Crystal & Symmetry & Case & Method & Total magnetic moment per atom [Bohr magnetons per atom] \\
\hline
ScMnPt$_2$ intermetallic & I4/mmm & in the TiMnPt$_2$ lattice & r²SCAN & 1.07 \\
scandium manganese ruthenium silicide (ScMnRuSi$_2$) & I-4m2 & - & r²SCAN+rVV10 & 0.57 \\